Calculated properties

With r²SCAN on HSE06 geometries, we obtain for Yᵢ in diamond cubic silicon (charge +2, spin 1/2, about C3v symmetry, nucleus: Si with 4 Si at 2.35 to 2.36 Å, 6.11 Å from the atom with the most spin, mean of 6 alike) (remark: the isotropic part lacks core polarization) a Fermi-contact hyperfine coupling a for silicon-29 of -9.34 MHz and a b(²⁹Si) (A∥ = a + 2b) of -0.50 MHz.